r²SCAN gives Ag2Zn3Al4 (P3m1) a crystallographic density Dx of 6.00 g/cc. r²SCAN predicts that La5Ir2Ag (I4/mcm) has a crystallographic density Dx of 8.52 g/cc. r²SCAN+rVV10 gives Ba12P6N (R-3) a crystallographic density Dx of 4.29 g/cc. r²SCAN gives RbTiF5 (Imma) a crystallographic density Dx of 3.11 g/cc. r²SCAN gives SrAu5Sn2 (Immm) a crystallographic density Dx of 11.9 g/cc. r²SCAN+rVV10 gives UP2S6 (P4_2/m) a crystallographic density Dx of 3.59 g/cc. r²SCAN gives K2Cr2HAsO10 (P3_221) a crystallographic density Dx of 2.86 g/cc. r²SCAN gives Sr2Pt4ZnSb3 (P-4m2) a crystallographic density Dx of 10.3 g/cc.